formula; case; method; remark; result
wurtzite AlN alloyed with Be at 4.17% of the metal sites and O at 4.17% of the non-metal sites; stress-free, one quasi-random Al46Be2N46O2 cell, single domain; r2SCAN; not checked against measurements; "piezoelectric coefficient e33 1.49 C/m2; piezoelectric coefficient e31 -0.51 C/m2; piezoelectric coefficient e15 -0.26 C/m2; e31,f -0.91 C/m2"
wurtzite Al0.75Sc0.25N with C on 2.08% of the anion sites and O on 2.08% of the anion sites; stress-free, one quasi-random Al36Sc12CN46O cell, single domain; PBEsol; not checked against measurements; "piezoelectric coefficient e33 2.53 C/m2; piezoelectric coefficient e31 -0.78 C/m2; piezoelectric coefficient e15 -0.27 C/m2; e31,f -2.26 C/m2"
GaN (wurtzite), Gd content 33.3% of cation sites; (0001) film at -1% biaxial strain, one quasi-random Ga32Gd16N48 cell, single domain; PBEsol; not checked against measurements; "piezoelectric coefficient e33 1.33 C/m2; piezoelectric coefficient e31 -0.68 C/m2; piezoelectric coefficient e15 -0.44 C/m2; e31,f -1.38 C/m2"
wurtzite AlN alloyed with Zn and Sn at 8.33% and 8.33% of the cation sites, respectively; stress-free, one quasi-random Al40Zn4Sn4N48 cell, single domain; r2SCAN+rVV10; not checked against measurements; "piezoelectric coefficient e33 1.57 C/m2; piezoelectric coefficient e31 -0.63 C/m2; piezoelectric coefficient e15 -0.36 C/m2; e31,f -1.10 C/m2"
wurtzite GaN alloyed with Ca and Ti at 16.7% and 16.7% of the cation sites, respectively; (0001) film at -2% biaxial strain, one quasi-random Ga32Ca8Ti8N48 cell, single domain; r2SCAN; not checked against measurements; "piezoelectric coefficient e33 0.66 C/m2; piezoelectric coefficient e31 -0.61 C/m2; piezoelectric coefficient e15 -0.38 C/m2; e31,f -0.88 C/m2"
Al0.67Sc0.33N (wurtzite), Gd content 4.17% of cation sites; stress-free, one quasi-random Al30Sc16Gd2N48 cell, single domain; HSE06; not checked against measurements; "piezoelectric coefficient e33 2.59 C/m2; piezoelectric coefficient e31 -0.73 C/m2; piezoelectric coefficient e15 -0.24 C/m2; e31,f -2.45 C/m2"
polar orthorhombic (Pca21) Hf0.5Zr0.5O2; (011) film at -2% biaxial strain, one quasi-random Hf16Zr16O64 cell, single domain, axis 1 the long one and 3 along the polarization as counted from fluorite; PBEsol; not checked against measurements; "piezoelectric coefficient e33 -1.51 C/m2; piezoelectric coefficient e31 -0.94 C/m2; piezoelectric coefficient e32 -1.39 C/m2; piezoelectric coefficient e15 -0.05 C/m2; piezoelectric coefficient e24 0.89 C/m2"
polar orthorhombic Hf0.5Zr0.5O2 (space group Pca2_1) with 3.12% of the cations replaced by Al and 1.56% of the anions replaced by F; stress-free, one quasi-random Zr16Hf15AlO63F cell, single domain, axis 1 the long one and 3 along the polarization as counted from fluorite; PBEsol; not checked against measurements; "piezoelectric coefficient e33 -1.45 C/m2; piezoelectric coefficient e31 -1.76 C/m2; piezoelectric coefficient e32 -1.64 C/m2; piezoelectric coefficient e15 -0.32 C/m2; piezoelectric coefficient e24 0.70 C/m2"
Lu- and Ta-codoped o-ZrO2 (Pca2₁), Lu at 6.25% and Ta at 6.25% of the cation sublattice; stress-free, one quasi-random Zr28Lu2Ta2O64 cell, single domain, axis 1 the long one and 3 along the polarization as counted from fluorite; PBEsol; not checked against measurements; "piezoelectric coefficient e33 -1.52 C/m2; piezoelectric coefficient e31 -1.63 C/m2; piezoelectric coefficient e32 -1.72 C/m2; piezoelectric coefficient e15 -0.25 C/m2; piezoelectric coefficient e24 0.79 C/m2"
wurtzite polymorph of AlN with P substituting for 4.17 of every 100 anions; stress-free, Al48P2N46 cell, single domain; PBEsol; not checked against measurements; "piezoelectric coefficient e33 1.58 C/m2; piezoelectric coefficient e31 -0.58 C/m2; piezoelectric coefficient e15 -0.32 C/m2; e31,f -1.04 C/m2"
ZrO2:Si in the polar orthorhombic phase at 12.5% cation substitution, the dopants filling adjacent (100) cation planes in turn; stress-free, Zr28Si4O64 cell, single domain, axis 1 the long one and 3 along the polarization as counted from fluorite; PBEsol; "not checked against measurements; functionals disagree widely"; piezoelectric coefficient e33 -1.45 C/m2
wurtzite AlN alloyed with Ca and Ti at 16.7% and 16.7% of the cation sites, respectively; (0001) film at 0% biaxial strain, one quasi-random Al32Ca8Ti8N48 cell, single domain; LDA; not checked against measurements; "piezoelectric coefficient e33 1.75 C/m2; piezoelectric coefficient e31 -0.64 C/m2; piezoelectric coefficient e15 -0.33 C/m2; e31,f -1.56 C/m2"